Formula & Case & Theory & Remark & Result \\
\hline
amorphous In-Ga-Zn oxide (In:Ga:Zn = 5:1:3) & O atom (neighbours Zn at 1.90 Å (which has 4 O), Zn at 1.94 Å (4 O), Zn at 1.95 Å (4 O), In at 2.64 Å (6 O)), defect-free, quenched sample 6, 1 eV broadening, energy scale calibrated to ZnO's measured peak & LAK with a full core hole on r2SCAN geometries & such values missed their lab check; a learned potential made the glass & onset of the O K-edge absorption (where the cross-section reaches 0.25 Mb) 531.75 eV; centroid of the O K-edge absorption (over 528 to 548 eV) 538.42 eV; peak energy of the O K-edge absorption (1st of 4 peaks) 533.5 eV; peak energy of the O K-edge absorption (2nd of 4 peaks) 536.6 eV; peak energy of the O K-edge absorption (3rd of 4 peaks) 541.4 eV; peak energy of the O K-edge absorption (4th of 4 peaks) 545.7 eV \\
amorphous In-Ga-Zn oxide (In:Ga:Zn = 4:1:1) & O atom (of a hydroxyl; neighbours Ga at 1.93 Å (which has 5 O), In at 2.25 Å (6 O); H at 0.971 Å; 0.97 Å from the defect) at interstitial H (charge +1; as a hydroxyl; nearest metals Ga at 2.3 Å, Ga at 2.6 Å, In at 2.7 Å, Zn at 3.2 Å and In at 3.2 Å), 1 eV broadening, energy scale calibrated to ZnO's measured peak & LAK with a full core hole on r2SCAN geometries & such values missed their lab check; a learned potential made the glass & onset of the O K-edge absorption (where the cross-section reaches 0.25 Mb) 533.76 eV; centroid of the O K-edge absorption (over 528 to 548 eV) 539.53 eV; peak energy of the O K-edge absorption (1st of 2 peaks) 535.5 eV; peak energy of the O K-edge absorption (2nd of 2 peaks) 540.1 eV \\
amorphous gallium-zinc oxide (2:1 Ga:Zn) & O atom (neighbours Ga at 1.80 Å (which has 4 O), Ga at 1.83 Å (4 O)), quenched, defect-free, sample ID 6, 1 eV broadening applied, energy calibrant: measured ZnO peak & r2SCAN with half a core hole & such values missed their lab check; a learned potential made the glass & onset of the O K-edge absorption (where the cross-section reaches 0.25 Mb) 531.98 eV; centroid of the O K-edge absorption (over 528 to 548 eV) 538.75 eV; peak energy of the O K-edge absorption (1st of 2 peaks) 534.3 eV; peak energy of the O K-edge absorption (2nd of 2 peaks) 536.8 eV \\
amorphous In-Ga-Zn oxide (In:Ga:Zn = 1:2:1) & O atom (neighbours Ga at 1.85 Å (which has 5 O), Ga at 1.87 Å (5 O), In at 2.11 Å (6 O)), defect-free, quenched sample 7, 1 eV broadening, energy scale calibrated to ZnO's measured peak & r2SCAN with a full core hole & such values missed their lab check; a learned potential made the glass & onset of the O K-edge absorption (where the cross-section reaches 0.25 Mb) 532.65 eV; centroid of the O K-edge absorption (over 528 to 548 eV) 539.04 eV; peak energy of the O K-edge absorption (1st of 3 peaks) 534.4 eV; peak energy of the O K-edge absorption (2nd of 3 peaks) 538.1 eV; peak energy of the O K-edge absorption (3rd of 3 peaks) 540.9 eV \\
amorphous indium-gallium oxide (2:1 In:Ga) & O atom (neighbours In at 2.00 Å (which has 5 O), In at 2.04 Å (6 O), In at 2.19 Å (6 O)), quenched, defect-free, sample ID 8, 1 eV broadening applied, energy calibrant: measured ZnO peak & r2SCAN with half a core hole & such values missed their lab check; a learned potential made the glass & onset of the O K-edge absorption (where the cross-section reaches 0.25 Mb) 531.52 eV; centroid of the O K-edge absorption (over 528 to 548 eV) 538.54 eV; peak energy of the O K-edge absorption (1st of 5 peaks) 533.2 eV; peak energy of the O K-edge absorption (2nd of 5 peaks) 536.0 eV; peak energy of the O K-edge absorption (3rd of 5 peaks) 537.5 eV; peak energy of the O K-edge absorption (4th of 5 peaks) 539.2 eV \\
amorphous indium-zinc oxide (1:5 In:Zn) & O atom (neighbours Zn at 1.96 Å (which has 4 O), Zn at 1.97 Å (4 O), In at 2.18 Å (6 O), Zn at 2.35 Å (5 O)), quenched, defect-free, sample ID 6, 1 eV broadening applied, energy calibrant: measured ZnO peak & LAK with a full core hole on r2SCAN geometries & such values missed their lab check; a learned potential made the glass & onset of the O K-edge absorption (where the cross-section reaches 0.25 Mb) 531.46 eV; centroid of the O K-edge absorption (over 528 to 548 eV) 538.24 eV; peak energy of the O K-edge absorption (1st of 3 peaks) 533.7 eV; peak energy of the O K-edge absorption (2nd of 3 peaks) 537.1 eV; peak energy of the O K-edge absorption (3rd of 3 peaks) 542.9 eV \\
amorphous In-Zn oxide (In:Zn = 1:2) & hydroxyl's O at interstitial H (charge +1) & LAK with a full core hole on r2SCAN geometries & such values missed their lab check; a learned potential made the glass; some sites aren't minima in HSE06; some sites include a lasting rearrangement of the glass & onset of the O K-edge absorption (where the cross-section reaches 0.25 Mb, with 1 eV broadening, calibrated to ZnO's measured peak, mean over 27 sites) 533.38 eV; onset of the O K-edge absorption (where the cross-section reaches 0.25 Mb, with 1 eV broadening, calibrated to ZnO's measured peak, lowest of 27 sites) 532.78 eV; onset of the O K-edge absorption (where the cross-section reaches 0.25 Mb, with 1 eV broadening, calibrated to ZnO's measured peak, highest of 27 sites) 533.94 eV; scatter (1σ) of the onset of the O K-edge absorption (over 27 sites) 0.28 eV; onset of the O K-edge absorption (where the cross-section reaches 0.25 Mb, with 1 eV broadening, calibrated to ZnO's measured peak, mean over the 3 sites where it's bonded to 2 In) 533.13 eV; onset of the O K-edge absorption (where the cross-section reaches 0.25 Mb, with 1 eV broadening, calibrated to ZnO's measured peak, mean over the 6 sites where it's bonded to 2 In and 1 Zn) 533.40 eV \\
amorphous gallium-zinc oxide (1:1 Ga:Zn) & O atom (neighbours Ga at 1.81 Å (which has 4 O), Ga at 1.84 Å (4 O), Zn at 2.11 Å (4 O); 3.52 Å from the defect) at an O vacancy (charge +2; the missing O was bonded to 2 Ga and 1 Zn; nearest metals Zn at 2.5 Å, Ga at 2.9 Å, Ga at 2.9 Å, Zn at 2.9 Å and Ga at 3.1 Å), broadened by 1 eV, energy scale aligned to the experimental peak of ZnO & LAK with a full core hole on r2SCAN geometries & such values missed their lab check; a learned potential made the glass; includes a lasting rearrangement of the glass & onset of the O K-edge absorption (where the cross-section reaches 0.25 Mb) 532.08 eV; centroid of the O K-edge absorption (over 528 to 548 eV) 538.46 eV; peak energy of the O K-edge absorption (1st of 3 peaks) 534.5 eV; peak energy of the O K-edge absorption (2nd of 3 peaks) 538.0 eV; peak energy of the O K-edge absorption (3rd of 3 peaks) 541.5 eV \\